{"compound": "Si5C3(11-20) slab", "space_group": "P3m1", "system": "6.3 Å slab", "method": "r²SCAN", "mean distance to the nearest neighbour [Å]": 1.819, "distance between the film's outermost nuclei [Å]": 6.191, "shortest distance between two atoms [Å]": 1.746}
{"compound": "Ni2Fe2Mn(0001) slab", "space_group": "R-3m", "system": "4.0 Å slab", "method": "r²SCAN", "mean distance to the nearest neighbour [Å]": 2.318, "distance between the film's outermost nuclei [Å]": 2.986, "shortest distance between two atoms [Å]": 2.272}